Computed values

tetragonal CmCdO2 (P4/mmm) by HSEsol (remark: doubtful: the cell and its end members may not have kept one structure) -> ΔH_mix referenced to CmO (Fm-3m) and CdO (Fm-3m) -18.32 meV/atom